DFT results

| Crystal | Symmetry | Functional | Remark | Heat of formation [eV/atom] |
|---|---|---|---|---|
| Sn4Ge2S3Te3 | P2/m | PET-MAD-S 1.6 (machine-learned potential) | - | -0.18 |
| Co2NiCu2Al5 | Cm | HSE | doubtful: it includes the strain energy of another functional's geometry | -0.28 |
| MgZn3Se3Te | R3m | SOGGA | doubtful: it includes the strain energy of another functional's geometry | -0.65 |
| RuPt3Al4 | P4/mmm | r²SCAN | - | -0.98 |
| Pb5S4Se | I4/m | WC | doubtful: it includes the strain energy of another functional's geometry | -0.55 |
| Zn2Hg2SeTe3 | Cm | MACE-MPA-0 (machine-learned potential) | - | -0.35 |
| CePd2Zn3 | P6/mmm | PET-OMat-S (machine-learned potential) | - | -0.57 |
| SrGa2 | P6/mmm | PET-OMAD-S (machine-learned potential) | - | -0.51 |
| Co3Pd2Fe3 | P3m1 | LDA | doubtful | 0.13 |
| Nb4CoNi3Si4 | Pm | GGA-PBEsol | - | -0.80 |
| Sr2ZrO2Se2 | I4/mmm | HSE | - | -2.71 |
| LuGaO3 | P63/mmc | WC | doubtful: it includes the strain energy of another functional's geometry | -2.77 |
| MnCoC2 | Pm | RPA@PBEsol | doubtful: it includes the strain energy of another functional's geometry | 0.54 |
| GdCoGe3 | I4mm | r²SCAN | - | -0.49 |
| C6H4BClF3NO2 | C2/c | r2SCAN+D3(BJ) | - | -0.84 |
| Ba3GeAlSn2 | Imm2 | HSE | - | -0.64 |